DFT results

Formula	Case	Method	Remark	Distance between cation planes 1 and 2, counting inward from the surface (average of top and bottom faces) [Å]	Distance between cation planes 2 and 3, counting inward from the surface (average of top and bottom faces) [Å]	Distance between cation planes 3 and 4, counting inward from the surface (average of top and bottom faces) [Å]
unsupported 6-cation-layer HfO₂ (010) slab cleaved from the monoclinic P21/c phase	each face losing 2 O per 26 Å² and gaining 2 F for every O lost	r²SCAN+rVV10	not checked against measurements	2.608	2.593	2.592